{"formula": "FE KNbO3 (tetragonal, P4mm, (001) orientation) between the Ir-terminated faces of two IrAl(001) electrodes shorted together", "case": "thickness 16 cation planes, NbO2 at the lower interface and KO at the upper, CsCl-type IrAl electrodes at the film's in-plane lattice constant, abrupt interfaces, one domain, P↑ pointing at the top interface", "xc": "PBEsol on r2SCAN+rVV10 geometries", "remark": "the same calculation in HSE06 missed its lab check; the electrode is strained by up to 6.1%; sensitive to the k-mesh; carriers spilled into the film in r2SCAN+rVV10, so barriers and fields reflect a pinned band edge, not the interface", "electron barrier (interface that the polarization points away from) [eV]": 0.04, "electron barrier (interface that the polarization points toward) [eV]": -0.33, "hole barrier (interface that the polarization points away from) [eV]": 1.51, "hole barrier (interface that the polarization points toward) [eV]": 1.88}